DFT results

Hf3Fe3Ga2Ge [P-62m]
functional: r²SCAN
atomic volume: 15.8 Å³/atom

Y2ScNi2Bi5 [P3m1]
functional: r²SCAN+rVV10
atomic volume: 25.8 Å³/atom

Cr2CoGa [P4/mmm]
functional: r²SCAN
atomic volume: 12.4 Å³/atom

BaYGe2 [P4/mmm]
functional: r²SCAN
atomic volume: 29.1 Å³/atom

ZrNbMoN5 [P21/c]
functional: r²SCAN
atomic volume: 13.3 Å³/atom

TaNb2Te5 [C2/m]
functional: r²SCAN+rVV10
atomic volume: 26.7 Å³/atom

MoMnCo2B2 [P21/m]
functional: r²SCAN
atomic volume: 9.8 Å³/atom

Sr4ON2 [P2/m]
functional: r²SCAN
atomic volume: 23.4 Å³/atom